| crystal | space group | case | theory | result | measured |
|---|---|---|---|---|---|
| rhombohedral As3 Bi4 Sn1 | R3m | - | DFT-r2SCAN | density 7.84 g/cm³; energy above competing phases 76 meV/atom; cohesive energy 2.58 eV/atom; states at Fermi level 0.24 per eV per atom | - |
| rhombohedral Be2 O4 Si1 | R-3 | - | DFT-r2SCAN | density 2.97 g/cm³; energy above competing phases -15 meV/atom; cohesive energy 6.39 eV/atom | density 2.98 g/cm³ (phenakite, 298 K) |
| monoclinic Mo2 Nb1 O16 Y5 | P2/c | - | DFT-r2SCAN | density 5.41 g/cm³; energy above competing phases 30 meV/atom; cohesive energy 6.73 eV/atom | - |
| Sc2CSe | R-3m | - | DFT-r2SCAN | density 4.60 g/cm³; energy above competing phases 7 meV/atom; cohesive energy 5.93 eV/atom; states at Fermi level 0.05 per eV per atom | - |
| trigonal As1 Cd1 Cl2 Ge1 In1 Se1 | P-3m1 | - | DFT-r2SCAN | density 4.53 g/cm³; energy above competing phases 38 meV/atom; cohesive energy 2.96 eV/atom | - |
| Zn7O6S | R3 | - | DFT-r2SCAN | density 5.49 g/cm³; energy above competing phases 43 meV/atom; cohesive energy 3.66 eV/atom | - |
| PrFeN2 | Cmcm | - | DFT-r2SCAN | density 6.96 g/cm³; energy above competing phases -37 meV/atom | - |
| rhombohedral Pd3 Se2 | R32 | - | DFT-r2SCAN | density 8.38 g/cm³; energy above competing phases 16 meV/atom; cohesive energy 3.78 eV/atom; states at Fermi level 0.37 per eV per atom | - |
| Dy2O3 | Ia-3 | - | DFT-r2SCAN | density 8.33 g/cm³; energy above competing phases -613 meV/atom | density 8.16 g/cm³ |
| orthorhombic Sc<sub>2</sub>Mo<sub>3</sub>O<sub>12</sub> | - | - | DFT-r2SCAN | density 3.06 g/cm³; energy above competing phases -67 meV/atom; cohesive energy 6.14 eV/atom | - |
| monoclinic Ca2 O6 Rh1 V1 | P2<sub>1</sub>/c | - | r2SCAN+U | density 5.03 g/cm³; energy above competing phases 61 meV/atom | - |
| rhombohedral Ag1 In1 S2 | R-3m | - | r2SCAN+rVV10 | density 5.04 g/cm³; energy above competing phases 38 meV/atom; cohesive energy 3.51 eV/atom | Ag1 In1 S2 (chalcopyrite, I-42d): density 5 g/cm³ (X-ray) |
| 2H-ZnS | - | - | r2SCAN+rVV10 | density 4.18 g/cm³; energy above competing phases -568 meV/atom; cohesive energy 3.35 eV/atom | density 4.09 g/cm³ (wurtzite 2H, X-ray density); ZnS (sphalerite, F-43m): cohesive energy 3.17 eV per atom |
| monoclinic Cl3 Cs1 Ge1 | P2<sub>1</sub>/c | - | r2SCAN+rVV10 | density 3.22 g/cm³; energy above competing phases 11 meV/atom; cohesive energy 3.34 eV/atom | Cl3 Cs1 Ge1 (hexagonal): density 3.15 g/cm³ (298 K) |
| monoclinic C10 Mo4 Sc4 Ta1 Ti1 | P2/m | - | DFT-r2SCAN | density 6.89 g/cm³; energy above competing phases 12 meV/atom; cohesive energy 6.93 eV/atom; states at Fermi level 0.54 per eV per atom | - |
| K2ThCl6 | C2/c | - | r2SCAN+rVV10 | density 3.56 g/cm³; energy above competing phases -43 meV/atom; cohesive energy 4.27 eV/atom | - |
| orthorhombic Ba1 Ga2 Si4 | Cmcm | spin polarisation off | DFT-r2SCAN | density 4.30 g/cm³; cohesive energy 4.04 eV/atom; states at Fermi level 0.035 per eV per atom | - |
| KSn2SbSe6 | P-31m | - | DFT-r2SCAN | density 4.47 g/cm³; energy above competing phases 7 meV/atom; cohesive energy 3.09 eV/atom | - |
| rhombohedral Al3 Cu1 Ge1 Ni1 | R3m | - | DFT-r2SCAN | density 5.00 g/cm³; energy above competing phases 82 meV/atom; states at Fermi level 0.30 per eV per atom | - |
| cubic Au3 Sb4 Y3 | I-43d | - | r2SCAN+rVV10 | density 9.31 g/cm³; energy above competing phases -52 meV/atom; cohesive energy 4.50 eV/atom | density 9.35 g/cm³ (directly measured density) |
| tetragonal Cu2 O3 Pd1 | P4<sub>2</sub>/mmc | - | r2SCAN+U | density 6.83 g/cm³; energy above competing phases 46 meV/atom; states at Fermi level 0.14 per eV per atom | - |
| hexagonal Ga2 Mg3 Sr1 | P6/mmm | - | DFT-r2SCAN | density 3.43 g/cm³; energy above competing phases 94 meV/atom; cohesive energy 2.33 eV/atom; states at Fermi level 0.39 per eV per atom | - |
| monoclinic N3 O8 Ti7 | C2/m | - | DFT-PBEsol | density 4.41 g/cm³; energy above competing phases 58 meV/atom; states at Fermi level 0.22 per eV per atom | - |
| cubic B1 Ir1 | F-43m | - | DFT-r2SCAN | density 13.04 g/cm³; energy above competing phases 264 meV/atom; cohesive energy 6.65 eV/atom | - |